When RuO2 on the (0001) surface of ruthenium precovered with 5.9 nitrogen atoms per nm² (cell cross-section 1.02 nm^2) is calculated with rev-vdW-DF2, the shortest Ru-Ru bond length at the adsorbate/surface interface is 2.52 Å, the shortest O–Ru bond length between adsorbate and surface is 2.05 Å and the largest Ru-O bond length inside the adsorbate is 1.79 Å.